4H-SiC in P63mc, no. 186, Mn substituting for C, 4H structure, Mn relaxed from the quasi-cubic C site to an interstitial-like position next to the vacancy, defect charge +1, 2 unpaired spins, no electron-phonon scattering, defect density 1e20 cm^-3 by r2SCAN + T-matrix and Boltzmann transport (remark: this method missed its lab check on dopants that give free carriers; leaves out scattering by the defect's spin or reorientation) -> mode-averaged phonon scattering rate at 2 THz due solely to defect-induced mass disorder 0.18 ns⁻¹, mode-averaged phonon scattering rate at 3 THz due solely to defect-induced mass disorder 1.1 ns⁻¹, mode-averaged phonon scattering rate at 4 THz due solely to defect-induced mass disorder 4.5 ns⁻¹, mode-averaged phonon scattering rate at 6 THz due solely to defect-induced mass disorder 56 ns⁻¹, mode-averaged phonon scattering rate at 8 THz due solely to defect-induced mass disorder 120 ns⁻¹, mode-averaged phonon scattering rate at 12 THz due solely to defect-induced mass disorder 49 ns⁻¹
rutile SnO2, Ga substituting for Sn, +1 charge state, 1 × 10²⁰ defects per cm³, excluding phonon scattering by free carriers by PBEsol (partly with r2SCAN force constants) + T-matrix and Boltzmann transport (remark: the same calculation in r2SCAN missed its lab check on dopants that give free carriers) -> mode-averaged phonon scattering rate at 1.5 THz due solely to defect-induced mass disorder 0.16 ns⁻¹, mode-averaged phonon scattering rate at 2 THz due solely to defect-induced mass disorder 0.58 ns⁻¹, mode-averaged phonon scattering rate at 3 THz due solely to defect-induced mass disorder 5.0 ns⁻¹, mode-averaged phonon scattering rate at 4 THz due solely to defect-induced mass disorder 20 ns⁻¹, mode-averaged phonon scattering rate at 6 THz due solely to defect-induced mass disorder 20 ns⁻¹, mode-averaged phonon scattering rate at 8 THz due solely to defect-induced mass disorder 34 ns⁻¹
α-Al2O3 in R-3c, Sc on Al's site, charge -1, 1 unpaired electron, no free-carrier scattering, 1e20 defects/cm³ by r2SCAN + T-matrix and Boltzmann transport (remark: this method missed its lab check on dopants that give free carriers; leaves out scattering by the defect's spin or reorientation) -> mode-averaged phonon scattering rate at 2 THz due solely to defect-induced mass disorder 0.033 ns⁻¹, mode-averaged phonon scattering rate at 3 THz due solely to defect-induced mass disorder 0.20 ns⁻¹, mode-averaged phonon scattering rate at 4 THz due solely to defect-induced mass disorder 0.79 ns⁻¹, mode-averaged phonon scattering rate at 6 THz due solely to defect-induced mass disorder 9.7 ns⁻¹, mode-averaged phonon scattering rate at 8 THz due solely to defect-induced mass disorder 39 ns⁻¹, mode-averaged phonon scattering rate at 12 THz due solely to defect-induced mass disorder 24 ns⁻¹
β-Ga2O3 in C2/m, Se on O's site, threefold (two octahedral Ga neighbors) O site, charge +2, Se relaxed off the site, no free-carrier scattering, 1e20 defects/cm³ by PBEsol (partly with r2SCAN force constants) + T-matrix and Boltzmann transport (remark: the same calculation in r2SCAN missed its lab check on dopants that give free carriers; the longest shear waves are probably too slow) -> mode-averaged phonon scattering rate at 1 THz due solely to defect-induced mass disorder 0.078 ns⁻¹
ZnInGaO4 in R3m, B on Ga's site, ordered model, neutral, 1e20 defects/cm³ by HSE06 (partly with r2SCAN force constants) + T-matrix and Boltzmann transport (remark: the same calculation in r2SCAN missed its lab check; the real, disordered material conducts heat much less well) -> mode-averaged phonon scattering rate at 1.5 THz due solely to defect-induced mass disorder 0.32 ns⁻¹, mode-averaged phonon scattering rate at 3 THz due solely to defect-induced mass disorder 1.0 ns⁻¹, mode-averaged phonon scattering rate at 4 THz due solely to defect-induced mass disorder 3.5 ns⁻¹
zinc-blende GaSb in F-43m, no. 216, Hf substituting for Ga, +1 charge state, 1 × 10²⁰ defects per cm³, excluding phonon scattering by free carriers by r2SCAN + T-matrix and Boltzmann transport (remark: this method missed its lab check on dopants that give free carriers) -> mode-averaged phonon scattering rate at 0.5 THz due solely to defect-induced mass disorder 0.052 ns⁻¹, mode-averaged phonon scattering rate at 1 THz due solely to defect-induced mass disorder 2.0 ns⁻¹, mode-averaged phonon scattering rate at 1.5 THz due solely to defect-induced mass disorder 38 ns⁻¹, mode-averaged phonon scattering rate at 2 THz due solely to defect-induced mass disorder 17 ns⁻¹, mode-averaged phonon scattering rate at 3 THz due solely to defect-induced mass disorder 3.5 ns⁻¹
wurtzite GaN in P63mc, no. 186, La substituting for Ga, charge state +1, 1 unpaired electron, free-carrier scattering neglected, defect concentration 1 × 10²⁰ cm⁻³ by HSE06 (partly with r2SCAN force constants) + T-matrix and Boltzmann transport (remark: the same calculation in r2SCAN missed its lab check on dopants that give free carriers; leaves out scattering by the defect's spin or reorientation; rough, as its electronic state depends on the k-points) -> mode-averaged phonon scattering rate at 1 THz due solely to defect-induced mass disorder 0.046 ns⁻¹, mode-averaged phonon scattering rate at 1.5 THz due solely to defect-induced mass disorder 0.27 ns⁻¹, mode-averaged phonon scattering rate at 2 THz due solely to defect-induced mass disorder 1.0 ns⁻¹, mode-averaged phonon scattering rate at 3 THz due solely to defect-induced mass disorder 12 ns⁻¹, mode-averaged phonon scattering rate at 4 THz due solely to defect-induced mass disorder 75 ns⁻¹, mode-averaged phonon scattering rate at 6 THz due solely to defect-induced mass disorder 27 ns⁻¹
zinc-blende InAs in F-43m, Gd on In's site, neutral, 1e20 defects/cm³ by PBEsol (partly with r2SCAN force constants) + T-matrix and Boltzmann transport (remark: the same calculation in r2SCAN missed its lab check; the host's gap nearly or wholly closes in this functional) -> mode-averaged phonon scattering rate at 0.5 THz due solely to defect-induced mass disorder 0.012 ns⁻¹, mode-averaged phonon scattering rate at 1 THz due solely to defect-induced mass disorder 0.56 ns⁻¹, mode-averaged phonon scattering rate at 1.5 THz due solely to defect-induced mass disorder 7.0 ns⁻¹, mode-averaged phonon scattering rate at 2 THz due solely to defect-induced mass disorder 4.2 ns⁻¹